According to vdW-DF-cx, manganous oxide (space group #36) (-1% (001) biaxial strain) has a maximum atom-resolved spin moment of 4.179 μB. Measurements on unstrained MnO (Fm-3m) find an ordered moment of 5 μB (for Mn, neutron diffraction).
At the PBEsol level, the Fe-Co compound Fe₂Co (space group #227) shows a maximum atom-resolved spin moment of 1.845 μB.